Computed values

formula, space group, case, method, WGP extinction ratio at λ = 193 nm [dB], wire-grid pass-axis transmission (193 nm) [%]
Mn₃ScO₆, "Ia3̄, no. 206", "gap: own, wavelength: 193, period: 100, width: 30, height: 150", "Meep, on r2SCAN", 34.9, 29
Pd₇Ga₂O₁₀, "C2/m, no. 12", -, "Meep, on r2SCAN", 30.2, 27
Hg₂In₄O₂SeS₄Cl₂, "Pm, no. 6", -, "Meep, on r2SCAN+rVV10 with the gap of HSE06", 47.4, 27
NiNbSbO₆, "P4₂nm, no. 102", -, "Meep, on r2SCAN+U with the gap of HSE06", 35.9, 28